Q: What does PBEsol+SOC give for Ba2CrNbO6 [Fm-3m] (remark: not the ground state)?
A: The magnetic moment per atom is 0.30 μ_B/atom.

Q: What does r2SCANh give for HfSn4S3Se7 [P3m1]?
A: The calculated widest gap in the density of states around EF is 0.976 eV and the calculated ε(lowest unoccupied) − ε(highest occupied) is 0.976 eV.

Q: What does r2SCAN+SOC give for a (110)-oriented Ta8Nb surface [I4/mmm] (film 7.0 angstroms in thickness) (remark: doubtful: it includes the strain energy of another functional's geometry)?
A: The surface energy σ is 2.64 J m⁻².

Task: estimate the HSE06 hybrid DFT result for Mn_Fe in FePd5Au2 [I4/mmm] (1/4 substitution) (remark: doubtful: it includes the strain energy of another functional's geometry).
Answer: substitutional energy -1.48 eV

Q: What does EAM (force field) give for a (100)-oriented CoPtCu2 surface [I-4m2] (film 3.7 angstroms in thickness)?
A: The surface energy σ is 2.27 J m⁻².

Task: estimate the DFT-LDA result for FeRh4ZnIn2 [P4/mmm] (remark: doubtful: it includes the strain energy of another functional's geometry).
Answer: E_f -0.28 eV atom⁻¹

Task: estimate the r2SCAN meta-GGA result for Sb substituting for Cu in Cu [Fm-3m] (1 in 27) (remark: doubtful).
Answer: substitutional energy 0.82 eV

Task: estimate the SG4 result for neutral Va_Zn in Mg6ZnAl [P-6m2] (pure-element reservoirs, 48-atom supercell).
Answer: E_form 0.91 eV

Q: What does MS-B86bl give for a (11-20)-oriented HfIrGe surface [P6_3mc] (film 10.6 angstroms in thickness) (remark: doubtful: the cells may differ in a second way, such as a distortion that only some of them made, so their differences needn't come from the stated change)?
A: The vacuum work function is 4.28 eV.

Task: estimate the r2SCAN+D3(BJ) result for Al2Se5 [C2/m].
Answer: conduction-band effective mass 0.29 m0

Task: estimate the r2SCAN+D4 result for the (11-20) surface of AlB3N4 [R3m] (6.7 Å film).
Answer: ionization energy 5.53 eV

Task: estimate the HSE12s result for Ca_In (11-fold site) in Pd2In3 [P-3m1] (1/18 substitution).
Answer: DOS within ~0.4 eV of EF 0.264 states/eV per atom